Simulation summary

Crystal	Space group	Method	net magnetization [μB per atom]
rhombohedral DyAgCu₃Au	R3m	GAM	0.78